DFT results

1. post-reaction complex of the abstraction ReCl5 + SiCl3 → ReCl4 + SiCl4 in the gas phase, spin quartet: ωB97X-V additional inter-reactant Re–Cl bond distance 2.76 Å, MBO of the extra Re–Cl bond between the two reactants 0.24, Hirshfeld charge of the first reactant fragment -0.33 e, excess of spin-up over spin-down electrons on the first reactant's atoms 2.97
2. metathesis reaction ReCl5 + AlH(CH3)2 → ReHCl4 + Al(CH3)2Cl in the gas phase: ωB97X-D3(BJ) distance between the Re and Cl atoms of the reacting bond in the first reactant 2.29 Å, Mayer's bond order for the reacting rhenium-chlorine bond in the first-listed reactant 1.04, Re Hirshfeld charge (first reactant) 0.46 e, reacting Al-H bond distance in reactant 2 1.59 Å, MBO(Al–H) for the reacting bond in the second reactant 0.94, q_Hirshfeld(Al) in reactant 2 0.55 e